DFT results

Within HSE06 on r2SCAN geometries, a Ga atom (neighbours O at 1.80, 1.83 and 1.89 Å; nearest metal Ga at 2.67 Å; 1.67 Å from the defect) with the most spin in its sphere at an O vacancy (charge +1; the missing O was bonded to 2 Ga and 1 Zn; nearest metals Ga at 1.4 Å, Ga at 1.7 Å, Zn at 2.6 Å, Zn at 3.1 Å and Zn at 3.2 Å) in non-crystalline Ga-Zn oxide of metal composition Ga:Zn = 1:5 (remark: not checked against measurements; a learned potential made the glass; the structure isn't a minimum in HSE06; this method's Ga and In couplings were 30 to 70% too small in two measured radicals; the isotropic part lacks core polarization; this form is never the stable one in HSE06) is found to have an isotropic ⁶⁹Ga hyperfine coupling of 831 MHz, a principal ⁶⁹Ga hyperfine value (smallest in size) of 763 MHz, a principal ⁶⁹Ga hyperfine value (middle in size) of 765 MHz and a principal ⁶⁹Ga hyperfine value (largest in size) of 965 MHz.
A Ga atom (neighbours O at 1.84, 1.92, 1.98 and 2.12 Å; nearest metal Zn at 2.67 Å; 1.59 Å from the defect) at an O vacancy (charge +1; the missing O was bonded to 1 Ga and 2 Zn; nearest metals Ga at 1.6 Å, Zn at 1.6 Å, Zn at 2.5 Å, Ga at 3.3 Å and Ga at 3.3 Å) in non-crystalline Ga-Zn oxide of metal composition Ga:Zn = 1:1 was studied in HSE06 on r2SCAN geometries (remark: not checked against measurements; a learned potential made the glass; this method's Ga and In couplings were 30 to 70% too small in two measured radicals; the isotropic part lacks core polarization; this form is never the stable one in HSE06), where its isotropic ⁶⁹Ga hyperfine coupling equals 1345 MHz, its principal ⁶⁹Ga hyperfine value (smallest in size) equals 1296 MHz, its principal ⁶⁹Ga hyperfine value (middle in size) equals 1297 MHz and its principal ⁶⁹Ga hyperfine value (largest in size) equals 1442 MHz.
Within r²SCAN, a Ga atom (neighbours O at 1.88, 1.89, 1.94 and 2.30 Å; H at 1.66 Å; nearest metal Zn at 2.96 Å; 1.66 Å from the defect) at an O vacancy holding one H (charge 0; as H on metal; the missing O was bonded to 2 Ga and 1 Zn; nearest metals Zn at 1.9 Å, Ga at 2.0 Å, Ga at 2.0 Å, Zn at 2.5 Å and Ga at 3.3 Å) in amorphous Ga-Zn oxide (Ga:Zn = 1:2) (remark: not checked against measurements; a learned potential made the glass; it may ionize in a larger cell; this method's Ga and In couplings were 30 to 70% too small in two measured radicals; the isotropic part lacks core polarization; this form is never the stable one in HSE06) is found to have an isotropic ⁶⁹Ga hyperfine coupling of 422 MHz, a principal ⁶⁹Ga hyperfine value (smallest in size) of 409 MHz, a principal ⁶⁹Ga hyperfine value (middle in size) of 410 MHz and a principal ⁶⁹Ga hyperfine value (largest in size) of 446 MHz.
A Ga atom (neighbours O at 1.88, 1.90, 1.90, 1.99 and 2.07 Å; nearest metal Ga at 2.91 Å; 3.92 Å from the defect) at an O vacancy (charge +1; the missing O was bonded to 3 Ga; nearest metals Ga at 1.5 Å, Ga at 1.9 Å, Ga at 2.1 Å, Ga at 3.2 Å and Ga at 3.5 Å) in non-crystalline In-Ga oxide of metal composition In:Ga = 1:5 was studied in HSE06 on r2SCAN geometries (remark: not checked against measurements; a learned potential made the glass; this method's Ga and In couplings were 30 to 70% too small in two measured radicals; the isotropic part lacks core polarization; this form is never the stable one in HSE06), where its isotropic ⁶⁹Ga hyperfine coupling equals 33.2 MHz, its principal ⁶⁹Ga hyperfine value (smallest in size) equals 31.3 MHz, its principal ⁶⁹Ga hyperfine value (middle in size) equals 31.6 MHz and its principal ⁶⁹Ga hyperfine value (largest in size) equals 36.7 MHz.
A Ga atom (neighbours O at 1.81, 1.83 and 1.84 Å; nearest metal Ga at 2.88 Å; 1.81 Å from the defect) at an O vacancy (charge +1; the missing O was bonded to 2 Ga and 1 Zn; nearest metals Ga at 1.4 Å, Ga at 1.8 Å, Zn at 2.6 Å, Ga at 3.5 Å and Zn at 3.6 Å) in amorphous Ga-Zn oxide (Ga:Zn = 2:1) was studied in LAK on r2SCAN geometries (remark: not checked against measurements; a learned potential made the glass; the isotropic part lacks core polarization; this form is never the stable one in HSE06), where its isotropic ⁶⁹Ga hyperfine coupling equals 883 MHz, its principal ⁶⁹Ga hyperfine value (smallest in size) equals 825 MHz, its principal ⁶⁹Ga hyperfine value (middle in size) equals 827 MHz and its principal ⁶⁹Ga hyperfine value (largest in size) equals 997 MHz.
A Ga atom (neighbours O at 1.90, 1.91, 1.94 and 1.95 Å; nearest metal Ga at 2.66 Å; 2.36 Å from the defect) at an O vacancy (charge +1; the missing O was bonded to 3 Ga; nearest metals Ga at 1.9 Å, Ga at 2.1 Å, Ga at 2.4 Å, Ga at 2.4 Å and Ga at 3.2 Å) in amorphous Ga-Zn oxide (Ga:Zn = 5:1) was studied in LAK on r2SCAN geometries (remark: not checked against measurements; a learned potential made the glass; the isotropic part lacks core polarization; this form is never the stable one in HSE06), where its isotropic ⁶⁹Ga hyperfine coupling equals 952 MHz, its principal ⁶⁹Ga hyperfine value (smallest in size) equals 903 MHz, its principal ⁶⁹Ga hyperfine value (middle in size) equals 906 MHz and its principal ⁶⁹Ga hyperfine value (largest in size) equals 1048 MHz.
A Ga atom (neighbours O at 1.83, 1.83 and 1.86 Å; nearest metal In at 2.78 Å; 1.79 Å from the defect) with the most spin in its sphere at an O vacancy (charge +1; the missing O was bonded to 1 In, 1 Ga and 2 Zn; nearest metals Ga at 1.8 Å, In at 2.0 Å, Zn at 2.6 Å, Zn at 2.8 Å and Zn at 2.9 Å) in In-Ga-Zn oxide (amorphous, 3:1:2 metal atomic ratio) was studied in r²SCAN (remark: not checked against measurements; a learned potential made the glass; the structure isn't a minimum in HSE06; this method's Ga and In couplings were 30 to 70% too small in two measured radicals; the isotropic part lacks core polarization; this form is never the stable one in HSE06), where its isotropic ⁶⁹Ga hyperfine coupling equals 1287 MHz, its principal ⁶⁹Ga hyperfine value (smallest in size) equals 1222 MHz, its principal ⁶⁹Ga hyperfine value (middle in size) equals 1225 MHz and its principal ⁶⁹Ga hyperfine value (largest in size) equals 1412 MHz.
A Ga atom (neighbours O at 1.84, 1.86, 1.91 and 1.94 Å; nearest metal Ga at 2.81 Å; 4.01 Å from the defect) at an O vacancy holding two H (charge +1; as H2; the missing O was bonded to 1 Ga and 2 Zn; nearest metals Ga at 1.8 Å, Zn at 2.6 Å, Zn at 2.8 Å, In at 3.1 Å and Ga at 3.7 Å) in InGaZnO4 (amorphous, low density, 4.75 g/cm³) was studied in LAK on r2SCAN geometries (remark: not checked against measurements; a learned potential made the glass; the structure isn't a minimum in HSE06; the isotropic part lacks core polarization; this form is never the stable one in HSE06), where its isotropic ⁶⁹Ga hyperfine coupling equals 28.1 MHz, its principal ⁶⁹Ga hyperfine value (smallest in size) equals 26.6 MHz, its principal ⁶⁹Ga hyperfine value (middle in size) equals 28.1 MHz and its principal ⁶⁹Ga hyperfine value (largest in size) equals 29.6 MHz.